First-principles data

Q: What does PBE+D3(BJ) give for Fe2Ta4S5Se5 in Cm (spins ferromagnetic)?
A: The lattice constant a is 12.53 Å, the lattice constant b is 3.304 Å, the lattice constant c is 15.37 Å, the density is 7.263 g/cm³, the mean distance to the nearest neighbour is 2.387 Å and the β of the conventional cell is 90.82 °.

Task: estimate the PBEsol result for B1 MgSe (+2.4% biaxial strain in the (111) plane).
Answer: lattice constant a 5.510 Å, density 4.105 g/cm³, mean distance to the nearest neighbour 2.755 Å, shortest distance from Se to its first shell of neighbours 2.755 Å, longest distance from Se to its first shell of neighbours 2.755 Å and strain normal to the (111) plane -1.426 %
Measurements on unstrained MgSe (rock salt, Fm-3m) find a density of 4.21 g/cm³. Measurements on unstrained MgSe (rock-salt, Fm-3m) find a = 5.45 Å (298 K).

Task: estimate the PBEsol result for Ba2YGaS5 in Cmc21 (-1.5% biaxial strain in the (010) plane).
Answer: lattice constant a 3.943 Å, lattice constant b 18.26 Å, lattice constant c 12.57 Å, density 4.356 g/cm³, mean distance to the nearest neighbour 2.575 Å and shortest distance from S to its first shell of neighbours 2.224 Å

Q: What does PBE give for a 2D slab of ordered WSe0.5Te1.5 (+1.5% uniaxial strain in its plane, at right angles to a shortest lattice vector)?
A: The lattice constant a is 3.481 Å, the lattice constant b is 6.129 Å, the mean distance to the nearest neighbour is 2.648 Å, the height between the outermost atoms is 3.686 Å, the shortest distance from Se to its first shell of neighbours is 2.562 Å and the longest distance from Se to its first shell of neighbours is 2.565 Å.